DFT results

α-cristobalite SiO2(101) with 4.9 single silanols per nm², reaction Y-O-H* + SiH3(NiPr2) → Y-O-SiH3* + HNiPr2 (next cycle's ligand exchange; following O-H* + YCp3 → O-Y(C5H5)2* + CpH and then O-Y(C5H5)2* + H2O → O-Y(C5H5)(OH)* + CpH and then O-Y(C5H5)(OH)* + H2O → O-Y(OH)2* + CpH; the grafted Y is bonded to three O and one OH of the surface), 1.63 nm² cell / r2SCAN+rVV10 (remark: a surface group had already gained or lost an atom, unlike in the equation; the reference surface relaxed to a lower form; the starting fragment isn't quite the equation's) / highest occupied level of the slab (after the step, with any gaseous product gone, relative to vacuum): -7.17 eV / lowest unoccupied level of the slab (after the step, with any gaseous product gone, relative to vacuum): -1.59 eV / change in the cell's outward dipole (after the step, with any gaseous product gone, from the surface before the step): -0.33 e Å
Ru(hfac)2(CO)2 adsorbed on Ru(0001) precovered with 23.9 B per nm², 1.59 nm² cell, hfac: hexafluoroacetylacetonate / optB88-vdW//rev-vdW-DF2 (remark: the same calculation in rev-vdW-DF2 missed its lab check on clean surfaces; the search may have missed a lower arrangement of the layer; the clean surface was searched harder than the layer) / change in adsorption energy from the clean surface (positive if weaker): 2.11 eV
wurtzite GaN with Ca on 4.17% of the cation sites and Sn on 4.17% of the cation sites, stress-free, one quasi-random Ga44Ca2Sn2N48 cell, lowest unconstrained path found for polarization reversal in 48 formula units / r²SCAN (remark: not checked against measurements) / switching barrier: 102.7 meV per formula unit
strontium fluoride (space group Fm3̄m), cleavage on the (111) plane, fluorite structure, cleaved between atomic layers 1.67 Å apart, both surfaces F-terminated / r²SCAN / density of broken bonds: 34.5 per nm² / longitudinal elastic stiffness along the plane's normal: 118 GPa
InGaAs2, recoiling Ga atom, CuAu-ordered zinc blende structure, bonded to 4 As, 144-atom cell at 0 K, kicked along [-0.75 1 0.93], 65° from pointing at a bonded neighbour, on a line that passes 2.0 Å from the In atom 3.6 Å ahead, one trajectory after a recoil of 8.29 eV / r²SCAN (remark: not checked against measurements) / potential energy over the perfect crystal's (at the trajectory's highest frame): 7.15 eV
amorphous InGaO_x (In/Ga = 1/5), Ga atom (bonded to 4 O; to 5 O without the defect; 2.16 Å from the defect) at an O vacancy (charge 0; the missing O was bonded to 3 Ga; nearest metals Ga at 1.9 Å, Ga at 2.2 Å, Ga at 2.4 Å, Ga at 2.6 Å and Ga at 3.9 Å) / r²SCAN (remark: such values missed their lab check; a learned potential made the glass) / quadrupole coupling C_Q of ⁷¹Ga: -14.3 MHz / field-gradient asymmetry η: 0.76
molybdenum (space group Im3̄m), Os on Mo's site at the ⟨100⟩ edge dislocation, b = ⟨100⟩, ξ ∥ ⟨011⟩, (011) glide plane, defect repeated periodically every 8.9 Å along the line / PBEsol / distance from Os to its nearest atom (at the core): 2.52 Å / Löwdin charge of Os (at the core): 0.18 e / distance of its best site from the core's centre: 1.7 Å / excess Voronoi volume of its best site in the clean core: -6.2 %
amorphous In-Ga-Zn oxide (In:Ga:Zn = 2:3:1), In atom (bonded to 6 O; to 5 O without the defect; 2.96 Å from the defect) at interstitial H (charge -1; as a hydroxyl; nearest metals Ga at 2.5 Å, In at 2.7 Å, In at 2.8 Å, In at 3.0 Å and Ga at 3.0 Å) / r²SCAN (remark: not checked against measurements; a learned potential made the glass; it may ionize in a larger cell; metals trap two of the electrons, and in HSE06 such forms are almost never as stable as charge +1; without the cell's charged background, about 0.2 eV higher per unit of positive charge; with the core hole its sign may differ) / initial-state In 1s binding-energy shift (relative to its element's mean in the defect-free film): -0.40 eV / initial-state In 1s binding-energy shift (relative to the same atom without the defect): -0.20 eV